Q: What does r2SCAN give for a Ga atom (bonded to 5 O; 3.21 Å from the defect) at an O vacancy holding one H (charge +1; as H on metal; the missing O was bonded to 1 In and 2 Ga; nearest metals Ga at 1.8 Å, In at 1.9 Å, Ga at 2.8 Å, Ga at 3.3 Å and Ga at 3.4 Å) in amorphous indium gallium zinc oxide with an atomic ratio of In:Ga:Zn = 2:3:1 (remark: not checked against measurements; a learned potential made the glass; without the cell's charged background, about 0.2 eV higher per unit of positive charge; with the core hole its sign may differ)?
A: The initial-state Ga 1s binding-energy shift (relative to its element's mean in the defect-free film) is 0.45 eV and the initial-state Ga 1s binding-energy shift (relative to the same atom without the defect) is 0.12 eV.

Q: What does RPBE on r2SCAN geometries give for Os_Ti in Ti3SiC2 (P63/mmc) (the lowest of the inequivalent sites) (remark: not checked against measurements)?
A: The solution energy (against bulk Os and bulk Ti) is 2.08 eV.

Q: What does r2SCAN give for the Ti-terminated C49 TiSi2(010) / 7 atomic planes of Ta-terminated rock-salt TaN(111) / Ti-terminated C49 TiSi2(010) junction (listed from the bottom up, matched at 8:12:8 surface cells, strained by up to 2.9%, each crystal's close-packed rows turned from the last one's by 11° then 11°) (remark: an idealized interface)?
A: The interlayer spacing (between the TaN and the upper TiSi2) is 2.25 Å, the shortest N-Si distance (between the TaN and the upper TiSi2) is 3.37 Å, the shortest N-Ti distance (between the TaN and the upper TiSi2) is 3.61 Å, the shortest Ta-Si distance (between the TaN and the upper TiSi2) is 2.63 Å and the shortest Ta-Ti distance (between the TaN and the upper TiSi2) is 2.67 Å.

Q: What does RPBE on r2SCAN geometries give for Zn_i in VN (P-6m2) (remark: not checked against measurements; a structure wasn't relaxed in its final electronic state)?
A: The solution energy (against bulk Zn) is 9.60 eV.

Q: What does DD-PBE0 on HSE06 geometries give for Cd_C in diamond (C) (charge +1, spin 3/2, about Td symmetry)?
A: The net spin on all the C atoms is 2.69 electrons and the net spin on all the Cd atoms is 0.30 electrons.

Q: What does RPBE on r2SCAN geometries give for B substituted at the Zr position in non-crystalline ZrB2 (mean over sites) (remark: not checked against measurements; a learned potential made the glass; some hops differ from the host atom's; some hops don't start from their lowest state; sites were chosen for an easy hop of the host's atom)?
A: The binding energy to a neighbouring Zr vacancy (positive if they attract) is -0.12 eV and the activation energy of the vacancy hop relative to Zr's own (barrier difference less binding) is -0.41 eV.

Task: estimate the r2SCAN result for the Na_Zn-Na_Zn complex in zincblende ZnS (F-43m) (in its lowest form at each charge) (remark: the pair may not be bound; not checked against measurements).
Answer: relaxation volume (charge -2, Fermi level at the valence band top) 23.8 Å³, relaxation volume (charge -2, Fermi level at the conduction band bottom) 5.1 Å³, slope of the formation energy with tensile biaxial strain in the (001) plane (charge -2, Fermi level at the valence band top, minimum over orientations) -103 meV/%, slope of the formation energy with tensile biaxial strain in the (001) plane (charge -2, Fermi level at the valence band top, maximum over orientations) -76 meV/%, slope of the formation energy with tensile strain under uniaxial stress along [110] (charge -2, Fermi level at the valence band top, minimum over orientations) -53 meV/% and slope of the formation energy with tensile strain under uniaxial stress along [110] (charge -2, Fermi level at the valence band top, maximum over orientations) -27 meV/%

Q: What does DD-RSH-CAM give for a vanadium-on-molybdenum substitution in 2H-MoSe2 (remark: not converged with the cell's size; less sure for a partly filled d or f shell; this method missed its lab check)?
A: The transition level above valence band (0/-1) is 0.29 eV and the transition level below conduction band (0/-1) is 1.10 eV.

Q: What does r2SCAN give for H-decorated O vacancy near the interface of amorphous La2O3 on amorphous SiO2 (3.1 Å into the amorphous La2O3 from interface 1) (remark: one site in one model; a lower electronic state wasn't relaxed; not checked against measurements)?
A: The binding energy (positive if bound) relative to interstitial H 5.5 Å into the amorphous La2O3 (Fermi level at the CBM of amorphous La2O3) is -0.15 eV.

Task: estimate the LAK on r2SCAN geometries result for an O atom (bonded to 3 Ga at 1.86 to 2.09 Å) in amorphous InGaO_x (In/Ga = 1/5) (defect-free, quenched sample 4) (remark: such values missed their lab check; a learned potential made the glass).
Answer: quadrupole coupling C_Q of ¹⁷O 6.68 MHz

Task: estimate the r2SCAN result for Na_Ga in wurtzite GaN (P63mc) (charge +1, C3v symmetry, local vibrational mode: the 2nd highest of 3, mostly of atoms other than the defect's Na, in a phonon gap) (remark: its lab check passed, but had no case like this; the ground state's spin is unsure).
Answer: harmonic wavenumber 466 cm-1

Task: estimate the HSE06 result for As_Ga in cubic GaP (in its lowest form at each charge) (remark: the same atoms are lower as another defect; not checked against measurements).
Answer: isotropic principal value of the elastic dipole (positive if it expands the crystal) (charge +2, Fermi level at the valence band top) 2.3 eV

Task: estimate the rev-vdW-DF2 result for the reaction Mo(N(CH3)2)3(NH3)* → Mo(HN(CH3)2)(N(CH3)2)2(NH2)* on Mo/N-terminated β-Mo2N(001) (remark: this method puts whole depositions too far uphill).
Answer: reaction energy (each species adsorbed separately) -0.62 eV

Q: What does r2SCAN+rVV10 with HSE06 band edges give for C_i in Ge4SeS3 (P-1) (an ordered alloy, with the pure elements as reservoirs) (remark: a lower state may be missing; not checked against measurements)?
A: The formation energy with Fermi level in mid gap is 2.85 eV and the most stable charge with Fermi level in mid gap is -2 e.

Q: What does LAK on r2SCAN geometries give for an O atom (bonded to 2 In and 1 Ga; 3.00 Å from the defect) at an O vacancy (charge 0; the missing O was bonded to 3 In and 1 Zn; nearest metals In at 1.9 Å, In at 2.2 Å, Zn at 2.5 Å, In at 2.6 Å and Ga at 3.2 Å) in amorphous In-Ga-Zn oxide (In:Ga:Zn = 4:1:1) (remark: such values missed their lab check; a learned potential made the glass)?
A: The quadrupole coupling C_Q of ¹⁷O is 4.93 MHz.

Q: What does r2SCAN+rVV10 give for the etch step *Zn + *OH + HF(g) + HF(g) → *Zn-F + HF(g) + H2O(g) (HF turning OH into H2O, with a second HF as the proton's relay, with its F going to Zn) on amorphous InGaZnO4 with a surface OH concentration of 6.9 × 10¹⁴ cm⁻² (1.16 nm² cell) (remark: one patch of a glass that a learned potential made; the surface is metastable, as it has a lower form)?
A: The length of the new Zn-F bond in the product is 1.94 Å.

Task: estimate the PBEsol on r2SCAN geometries result for Si on Hf's site (3.1 Å into the monoclinic HfO2(010) from the electrode's outer plane; nearest its centre are Si at 0.0 Å, O at 1.6 Å and O at 1.6 Å) in a stack of monoclinic HfO2(010) sandwiched between TiN(001) electrodes (remark: atoms' shifts narrowly missed their lab check; one small model of the interface; the stack has a lower, rebuilt form; includes a wider rearrangement of the stack).
Answer: initial-state O 1s binding-energy shift caused by the defect (mean over 2 atoms 3.3 Å from the defect's centre) -0.06 eV, initial-state Hf 4f binding-energy shift caused by the defect (one atom 3.3 Å from the defect's centre) 0.12 eV, initial-state Hf 4f binding-energy shift caused by the defect (one atom 3.4 Å from the defect's centre, the 3rd highest in value of 3 sorts there) 0.17 eV, initial-state Hf 4f binding-energy shift caused by the defect (one atom 3.4 Å from the defect's centre, the 2nd highest in value of 3 sorts there) 0.23 eV, initial-state Hf 4f binding-energy shift caused by the defect (one atom 3.4 Å from the defect's centre, the highest in value of 3 sorts there) 0.52 eV and initial-state O 1s binding-energy shift caused by the defect (one atom 3.4 Å from the defect's centre, the lower in value of 2 sorts there) -0.09 eV

Task: estimate the optB88-vdW//rev-vdW-DF2 result for SiH3Cl* → SiH3* + Cl* on Si-terminated IrSi(011) (b < a < c) with 7.6 Si nm⁻² preadsorbed (1.57 nm² cell) (remark: the same calculation in rev-vdW-DF2 missed its lab check on clean surfaces' barriers).
Answer: activation barrier from the adsorbed reactant 0.58 eV and energy of the transition state relative to the gas-phase reactant 0.12 eV

Task: estimate the ωB97M-V//ωB97X-D3(BJ) result for the gas-phase proton-transfer reaction Al(C2H5)(NH2)2 + NH3 → Al(NH2)3 + C2H6 (remark: this method missed its lab check on activation energies).
Answer: activation enthalpy at 298 K (from separated reactants, singlet path) 43.4 kJ/mol

Q: What does r2SCAN give for an In atom (bonded to 6 O and 1 H; to 6 O without the defect; 1.89 Å from the defect) at an O vacancy holding one H (charge -1; as H on metal; the missing O was bonded to 2 In and 1 Ga; nearest metals Ga at 1.9 Å, In at 2.1 Å, In at 2.3 Å, In at 3.2 Å and Ga at 3.3 Å) in amorphous InGaO_x (In/Ga = 2/1) (remark: such values missed their lab check, which had only other elements; a learned potential made the glass; metals trap two of the electrons, and in HSE06 such forms are almost never as stable as charge +1)?
A: The quadrupole coupling C_Q of ¹¹⁵In is 184 MHz and the field-gradient asymmetry η is 0.45.

Task: estimate the r2SCAN+rVV10 result for Hf0.5Zr0.5O2 in the orthorhombic Pbcn structure with 3.12% Sr and 6.25% Ta substitution on the cation sublattice (stress-free, one quasi-random Zr15Hf14Ta2SrO64 cell).
Answer: effective coordination number of Ta 5.7, mean bond length of Ta 1.992 Å, effective coordination number of Hf 5.8, mean bond length of Hf 2.081 Å, effective coordination number of Zr 5.7 and mean bond length of Zr 2.094 Å

Task: estimate the r2SCAN result for an In atom (bonded to 5 O; 3.76 Å from the defect) at an O vacancy with one H 2.1 Å away (charge -1; as H on metal; the missing O was bonded to 2 Ga and 1 Zn; the metals nearest to the vacant site are Ga at 1.6 Å, Zn at 1.9 Å, Ga at 1.9 Å, Ga at 2.7 Å and Zn at 3.4 Å) in amorphous indium gallium zinc oxide with an atomic ratio of In:Ga:Zn = 2:1:1 (remark: such values missed their lab check, which had only other elements; a learned potential made the glass; it may ionize in a larger cell; metals trap two of the electrons, and in HSE06 such forms are almost never as stable as charge +1).
Answer: quadrupole coupling C_Q of ¹¹⁵In 352 MHz and field-gradient asymmetry η 0.46

Q: What does r2SCAN+rVV10 with HSE06 band edges give for Ir_Zn in MgZnSe2 (P-4m2) (an ordered alloy, in the growth that favours it most, with chemical potentials relative to the elements of 0 eV for Ir and -1.04 eV for Zn) (remark: not checked against measurements)?
A: The formation energy with Fermi level at valence band top (charge +2) is 1.34 eV, the formation energy with Fermi level at valence band top (charge +1) is 1.73 eV, the formation energy with Fermi level at valence band top (charge 0) is 2.79 eV, the formation energy with Fermi level at valence band top (charge -1) is 5.18 eV, the formation energy with Fermi level at valence band top (charge -2) is 8.13 eV and the formation energy with Fermi level in mid gap is 2.79 eV.

Q: What does CCSD(T)//ωB97X-D3(BJ) give for the gas-phase ligand exchange Al(CH3)2Cl + Si(CH3)3(N(CH3)2) → Al(N(CH3)2)(CH3)2 + SiCl(CH3)3 (remark: not checked against measurements)?
A: The reaction enthalpy at 298 K is 18.9 kJ/mol.